Calculated properties

We ran r2SCAN on the (211) surface of MgCdSn2P4 [I-4] and found that its γ_surf is 0.78 J/m^2.
We ran r2SCAN on YCu₃S₃ (112̄6) [R3̄, #148] and found that its γ_surf is 0.54 J/m^2.
When ordered Mg₀.₂₅Cd₀.₂₅Zn₀.₅Te (001) [I4̄2m, #121] is calculated with r2SCAN, the γ_surf is 0.37 J/m^2.
We ran r2SCAN on rhombohedral BaTiO₃ (101̄0) [R3m, #160] and found that its γ_surf is 1.00 J/m^2.
When the (221) surface of A15 Mo3Al [Pm-3n] is calculated with r2SCAN, the γ_surf is 3.23 J/m^2.
When the (110) surface of Pt5In2 [Cccm] is calculated with r2SCAN, the γ_surf is 1.33 J/m^2.
We ran r2SCAN on Ba₆ThO₈ (210) [Fm3̄m, #225] and found that its γ_surf is 0.69 J/m^2.
We ran r2SCAN on the (123) surface of Fe5Pt6Ga [Immm] and found that its γ_surf is 1.70 J/m^2.
We ran r2SCAN on Al₂SiTe (010) [Pna2₁, #33] and found that its γ_surf is 0.65 J/m^2.
When CuCdAlS₃ (100) [Cm, #8] is calculated with r2SCAN (remark: may be polar), the γ_surf is 0.61 J/m^2.
We ran r2SCAN on the (01-18) surface of Ba4SrHf5O15 [R-3m] and found that its γ_surf is 1.33 J/m^2.
When the (11-22) surface of LiSrPd2As2 [P-3m1] is calculated with r2SCAN, the γ_surf is 0.83 J/m^2.
We ran r2SCAN+U on Ni₂Te₃O₈ (111) [C2/c, #15] and found that its γ_surf is 0.46 J/m^2.
When SrGa₅ (213̄0) [P6/mmm, #191] is calculated with r2SCAN+rVV10, the γ_surf is 0.74 J/m^2.
We ran r2SCAN on Ca₂Ni₃O₈ (201) [C2/m, #12] (spin polarization neglected) and found that its γ_surf is 1.55 J/m^2.
When HfZrN (011) [Pmn2₁, #31] is calculated with r2SCAN, the γ_surf is 2.28 J/m^2.
We ran r2SCAN on Ca₄In₂N (105) [I4₁/amd, #141] and found that its γ_surf is 0.91 J/m^2.
When the (3-2-12) surface of Ir3S8 [R-3] is calculated with r2SCAN+rVV10, the γ_surf is 1.10 J/m^2.
When Ga₃₁SbO₄₈ (210) [P1, #1] is calculated with r2SCAN, the γ_surf is 1.25 J/m^2.
When the (010) surface of B33 HfPt [Cmcm] is calculated with r2SCAN+rVV10, the γ_surf is 2.12 J/m^2.
When AuCd-type MoPt (011) is calculated with r2SCAN, the γ_surf is 2.61 J/m^2.
When LuPt (001) [Pnma, #62] is calculated with r2SCAN, the γ_surf is 1.40 J/m^2.
When Ca₆Ag₂Hg (100) [Immm, #71] is calculated with r2SCAN, the γ_surf is 0.58 J/m^2.
When SrTiSi₃O₉ (101̄2) [P6̄c2, #188] is calculated with r2SCAN (remark: may be polar), the γ_surf is 1.35 J/m^2.